Computed values

Q: What does r2SCAN with HSE06 band edges give for interstitial Ar in tetragonal BaTiO3 (P4mm) (in the growth that favours it most, with chemical potentials relative to the elements of 0 eV for Ar) (remark: the perfect host is probably unstable at 0 K; a lower state may be missing; the guest may have taken a host atom's site; not checked against measurements)?
A: The E$_{form}$ at the VBM (q = +2) is 3.35 eV, the E$_{form}$ at the VBM (q = 0) is 7.83 eV and the ΔH$_{f}$ (E$_{F}$ = E$_{VBM}$ + E$_{g}$/2) is 6.66 eV.

Q: What does r2SCAN with HSE06 band edges give for an Ag atom occupying an Al lattice site in tetragonal InAlP$_{2}$ (P$\bar{4}$m2, no. 115) (best-case growth conditions for incorporation, μ_Ag = 0 eV and μ_Al = -1.42 eV with the elemental standard states as zero) (remark: the defect may not keep this charge in a larger cell; not checked against measurements)?
A: The E$_{form}$ at the VBM (q = +3) is 2.51 eV.